Calculated properties

Q: What does HSE06 hybrid DFT give for K2ZrAs2O6 [R-3m, #166]?
A: The ΔH_f is -2.1 eV atom⁻¹.

Task: estimate the DFT (PBEsol) result for CsNaAc2O4 [P3m1, #156].
Answer: ΔH_f -2.5 eV atom⁻¹

Task: estimate the r2SCAN+U result for delafossite silver cobalt oxide [R-3m, #166].
Answer: ΔH_f -0.9 eV atom⁻¹

Q: What does r2SCAN meta-GGA give for MgCdSnSe4 [Pnma, #62]?
A: The ΔH_f is -0.8 eV atom⁻¹.

Task: estimate the r2SCAN meta-GGA result for OsSbS [P2_1/c, #14].
Answer: ΔH_f -0.3 eV atom⁻¹

Task: estimate the r2SCAN+rVV10 result for LiHoS2 [R-3m, #166].
Answer: ΔH_f -2.1 eV atom⁻¹

Q: What does r2SCAN+rVV10 give for KNaO [P4/nmm, #129]?
A: The ΔH_f is -1.3 eV atom⁻¹.

Q: What does r2SCAN+rVV10 give for ordered Na2.5Li0.5Bi [Pmm2, #25]?
A: The ΔH_f is -0.5 eV atom⁻¹.

Task: estimate the HSE06+D3 result for Ga2BrF [I-4m2, #119].
Answer: ΔH_f -1.0 eV atom⁻¹

Task: estimate the r2SCAN meta-GGA result for Ba2Pd [R-3m, #166].
Answer: ΔH_f -0.5 eV atom⁻¹

Q: What does r2SCAN+rVV10 give for BaAu2P4 [Fddd]?
A: The ΔH_f is -0.6 eV atom⁻¹.

Task: estimate the r2SCAN meta-GGA result for TlLa2IO8 [C2/m, #12].
Answer: ΔH_f -1.9 eV atom⁻¹

Q: What does r2SCAN+rVV10 give for Cs2Sn2O3 [Pnma, #62]?
A: The ΔH_f is -1.6 eV atom⁻¹.

Task: estimate the r2SCAN+rVV10 result for Hg2I3Br [Cm].
Answer: ΔH_f -0.4 eV atom⁻¹

Q: What does r2SCAN meta-GGA give for KIn2Sn2 [I4/mmm]?
A: The ΔH_f is -0.2 eV atom⁻¹.

Q: What does r2SCAN meta-GGA give for LiSrCu2P2 [P-3m1, #164]?
A: The ΔH_f is -0.7 eV atom⁻¹.